Relaxed structures from a DFT study of the reaction O-H* + SiH(NMe2)3 → O-SiH(NMe2)2* + HNMe2 (first ligand exchange) on hydroxylated α-Al2O3(0001), with 15.3 bridging OH per nm²

They can include metastable forms and reference structures, such as a clean host or a free molecule. Learned potentials proposed many of the starting structures, and made any amorphous part.

A slab (Al49C4H33N2O84Si), relaxed in r2SCAN+rVV10 with the first 35 atoms held:
173
Lattice="12.5758 0 0 -6.2879 10.891 0 0 0 27.5" pbc="T T F"
Al 0.001 0 6
Al 8.085 1.556 6
Al 3.594 3.112 6
Al -0.897 4.668 6
Al 7.187 6.224 6
Al 2.696 7.78 6
Al -1.796 9.335 6
O 11.002 0.59 6.137
O 1.299 1.069 6.137
O 3.871 1.453 6.137
O 6.511 2.146 6.137
O 9.383 2.625 6.137
O -0.621 3.009 6.137
O 2.019 3.702 6.137
O 4.892 4.181 6.137
O 7.464 4.565 6.137
O -2.472 5.258 6.137
O 0.401 5.737 6.137
O 2.972 6.121 6.137
O 5.612 6.814 6.137
O -4.091 7.293 6.137
O -1.519 7.677 6.137
O 1.121 8.369 6.137
O 3.994 8.848 6.137
O 6.565 9.233 6.137
O -3.37 9.925 6.137
O -0.498 10.404 6.137
O 2.074 10.789 6.137
Al 5.391 1.038 7.002
Al 0.899 2.594 7.002
Al 8.984 4.149 7.002
Al 4.492 5.705 7.002
Al 0.001 7.261 7.002
Al -4.49 8.817 7.002
Al 3.594 10.373 7.002
Al 2.696 0.519 7.28
Al 10.779 2.076 7.281
Al 6.29 3.63 7.28
Al 1.797 5.186 7.281
Al -2.694 6.742 7.281
Al 5.389 8.298 7.281
Al 0.899 9.854 7.281
O 4.276 0.063 8.28
O 6.792 0.557 8.278
O 9.596 0.932 8.277
O -0.215 1.623 8.277
O 2.3 2.115 8.275
O 5.108 2.487 8.276
O 7.868 3.18 8.278
O 10.382 3.673 8.278
O 0.617 4.045 8.277
O 3.378 4.733 8.281
O 5.889 5.232 8.281
O 8.699 5.604 8.277
O -1.113 6.289 8.281
O 1.401 6.78 8.279
O 4.206 7.157 8.282
O 6.966 7.846 8.284
O -3.095 8.338 8.278
O -0.283 8.711 8.278
O 2.481 9.398 8.283
O 4.989 9.892 8.283
O -4.777 10.267 8.279
Al -0.002 0.004 9.148
Al 3.597 3.108 9.148
Al 7.19 6.224 9.149
Al 2.693 7.776 9.15
Al -1.796 9.331 9.148
Al 8.087 1.558 9.155
Al -0.895 4.666 9.156
Al 5.394 1.035 9.609
Al 0.898 2.597 9.609
Al 8.982 4.155 9.612
Al 4.491 5.702 9.613
Al -0.005 7.255 9.612
Al -4.5 8.821 9.612
Al 3.594 10.375 9.61
O 8.368 0.107 10.468
O 11.185 0.497 10.457
O 1.121 0.963 10.457
O 3.872 1.667 10.459
O 6.704 2.022 10.463
O 9.194 2.523 10.458
O -0.617 3.242 10.459
O 2.207 3.582 10.467
O 4.711 4.066 10.458
O 7.458 4.799 10.454
O -2.288 5.154 10.466
O 0.217 5.629 10.467
O 2.98 6.333 10.478
O 5.771 6.715 10.491
O 8.289 7.193 10.468
O -1.522 7.899 10.465
O 1.301 8.25 10.463
O 3.794 8.731 10.486
O 6.556 9.463 10.467
O -3.188 9.81 10.467
O -0.683 10.297 10.465
Al 2.699 0.509 11.386
Al 10.782 2.109 11.391
Al 6.303 3.618 11.372
Al 1.8 5.166 11.401
Al -2.697 6.741 11.391
Al 5.374 8.327 11.398
Al 0.898 9.849 11.38
Al -0.009 0.045 11.711
Al 8.095 1.564 11.735
Al 3.581 3.109 11.715
Al -0.911 4.697 11.734
Al 7.155 6.257 11.716
Al 2.651 7.751 11.719
Al -1.818 9.35 11.718
O 6.963 0.435 12.615
H 4.82 0.602 12.64
O 9.634 1.222 12.632
O -0.404 1.563 12.607
O 2.452 1.984 12.604
H 0.335 2.192 12.646
O 5.127 2.637 12.554
O 7.663 3.099 12.606
O -2.064 3.59 12.577
H 8.426 3.699 12.646
O 0.627 4.197 12.575
O 3.192 4.626 12.624
O 6.022 5.11 12.578
H 3.98 5.191 12.609
O 8.689 5.785 12.569
O -1.319 6.219 12.633
O 1.542 6.628 12.596
O 6.727 7.783 12.623
O -2.946 8.226 12.612
O -0.277 8.883 12.577
O 2.257 9.288 12.628
H 3.098 9.763 12.569
O 5.068 9.863 12.553
O -4.777 10.424 12.567
O -2.215 10.87 12.627
H -0.565 6.833 12.655
O 4.163 7.432 12.741
H 7.465 8.415 12.673
H 10.074 0.389 12.829
H 7.37 0.182 13.447
H 2.838 1.705 13.438
H -1.83 3.223 13.431
H 6.381 4.84 13.426
H -2.548 7.937 13.436
H 5.321 2.858 13.464
H 0.789 4.487 13.473
H 8.869 6.012 13.48
H 1.958 6.429 13.457
H -0.157 9.206 13.47
H 5.25 9.529 13.462
H -4.626 10.688 13.474
Si 4.372 7.305 14.354
H 5.346 6.267 14.729
H 1.719 8.493 14.809
H 3.257 9.952 14.949
N 5.002 8.782 15.046
N 2.879 6.77 15.088
H 6.917 7.958 15.279
H 0.838 7.106 15.443
H 4.712 10.832 15.401
H 3.664 4.866 15.51
C 1.79 7.649 15.493
H 6.828 9.706 15.52
C 4.177 9.883 15.527
C 6.305 8.756 15.695
H 1.929 5.028 15.779
C 2.893 5.544 15.873
H 1.911 8.018 16.521
H 3.916 9.778 16.588
H 6.227 8.618 16.783
H 3.062 5.733 16.943
